Simulation summary

r2SCAN+rVV10 run on α-cristobalite SiO2(101) with 4.9 single silanols per nm², reaction O-Mn(C5H5)* + HCOOH → O-Mn(O2CH)* + CpH (co-reactant's ligand exchange; following O-H* + MnCp2 → O-Mn(C5H5)* + CpH; the grafted Mn is bonded to one O and one OH of the surface), 1.63 nm² cell (remark: this method missed its lab check on barriers; the reference surface isn't in its lowest form; the reference surface relaxed to a lower form; the surface rearranged as it relaxed) finished: activation energy from the adsorbed state = 0.41 eV, energy of the transition state above the separated reactants = -0.64 eV, backward barrier from the adsorbed products = 0.57 eV, max(Ej − Ei) over all states i and later states j of the reaction path, including the desorbed state = 0.73 eV